initially bare InP(110), after adsorbing 0.7 HF per nm² (1.47 nm² cell) was studied in r2SCAN+rVV10 (remark: from a provisional projection), where its average H–P ICOHP of added H bonded to 1 P equals -6.45 eV and its mean H-P bond order (ICOBI) for added H bonded to 1 P equals 0.96.